Computed values

Ce3EuErN5 in R-3m | r²SCAN (remark: 4f moments left out; the magnetic order is undecided) | magnetization M 0.83 μB per atom
CdZn2CrN4 in I-4 | r²SCAN | magnetization M 0.00 μB per atom
Al2SnSi2 in Pmma | r²SCAN | magnetization M 0.00 μB per atom
Cu2Se3 in Fdd2 | r²SCAN | magnetization M 0.00 μB per atom
ZnIn2SiN4 in Pmn21 | r²SCAN | magnetization M 0.00 μB per atom
antimony(III) oxyfluoride (SbOF) in P21/m | r²SCAN+rVV10 | magnetization M 0.00 μB per atom
Ag3InHfO5 in C2/m | r²SCAN | magnetization M 0.00 μB per atom
VCr3Ni3 in P21/m | r²SCAN | magnetization M 0.00 μB per atom